DFT (r2SCAN) gives IrSnCuS₄ (101) in Imma (half a layer of Sn termination above Cu) a direction-averaged surface stress (tensile positive) of 0.0 N/m.
r2SCAN+rVV10 with HSE06 band edges predicts that a N_O center in tellurite (TeO₂) (Wyckoff position 8c at (0.14, 0.17, 0.97)) has a luminescence band width at 300 K for capture of an electron by the defect with charge 0 of 0.60 eV.